We ran BEEF-vdW on a Pb dopant on a Sb site (5-fold site) in Rh$_{4}$ZrLa$_{2}$Sb$_{3}$ (space group P$\bar{4}$m2, tetragonal) (1-in-9 replacement) and found that its density of states within about 0.4 eV of the Fermi level is 0.753 states/eV per atom.

When Al$_{2}$Ga$_{3}$N$_{2}$SbP$_{2}$ (space group Cm, monoclinic) is calculated with r²SCAN, the mean distance from P to its 4 nearest neighbours is 2.350 Å and the mean distance from Sb to its 4 nearest neighbours is 2.608 Å.